Crystal & Symmetry & Functional & Remark & net spin moment [μ_B/atom] \\
\hline
Si6P2S9 & C2 & HSEsol & - & 0.0 \\
orthorhombic Pt₃MgO₆ & No. 65 & r2SCAN & - & 0.0 \\
orthorhombic PdRb₂S & No. 63 & r2SCAN & - & 0.0 \\
orthorhombic Al₄GaRu₄Ge & No. 51 & r2SCAN-L & - & 0.0 \\
trigonal Mo₇Li₅Si₄N₁₈ & No. 156 & r2SCAN & the magnetic order is undecided & 0.0 \\
hexagonal AgPt₂B & No. 194 & r2SCAN & - & 0.0 \\
trigonal Ga₈Se₉ & No. 156 & r2SCAN+rVV10 & - & 0.0 \\
tetragonal BiRh₃Mn₂ & No. 129 & r2SCAN & - & 1.7 \\
ScZr2As & P42/n & r2SCAN & - & 0.0 \\
orthorhombic WO₃ & No. 19 & r2SCAN+U & - & 0.0 \\
RbAsS6 & P21/m & r2SCAN+rVV10 & - & 0.0 \\
trigonal Cu₆C₅N & No. 156 & r2SCAN+rVV10 & - & 0.0 \\
ZnAl2Se4 & Fd-3m & r2SCAN & - & 0.0 \\
Au2TlP2 & Cmcm & r2SCAN & - & 0.0 \\
tetragonal Al₂Ga₂Ti & No. 139 & r2SCAN & - & 0.0 \\
Rb4MgCl6 & R-3c & r2SCAN+rVV10 & - & 0.0 \\